- Pd9Ni2S in P4/mmm: MACE-MPA-0 (machine-learned potential) bulk modulus 145 GPa
- SrCa2YTe4 in P2/m: HSE06 bulk modulus 44 GPa
- Ga5AsSb4 in I-4, on the lattice of In5AsSb4: PBEsol bulk modulus 17 GPa
- CdCrRh4Ga2 in P4/mmm: r2SCAN bulk modulus 195 GPa
- Zr2CrHf2Mn in Cmcm: PBEsol bulk modulus 137 GPa
- ZrSe2 in P63mc: r²SCAN+D3(BJ) bulk modulus 34 GPa
- InBiS2 in C2/m: SevenNet-0 (machine-learned potential) bulk modulus 43 GPa
- PdAgZnTl in F-43m: r2SCAN bulk modulus 99 GPa